First-principles data

MnFeNi6 [P4/mmm, No. 123]
functional: PBEsol
density of states within about 0.2 eV of the Fermi level: 0.763 states/eV per atom
spin polarisation near the Fermi level: -32.88 %
largest spin moment on one atom: 3.206 μB

SnZnSeTe [R3m, No. 160]
functional: PBE+D3(BJ)
volume: 29.8 Å³ per atom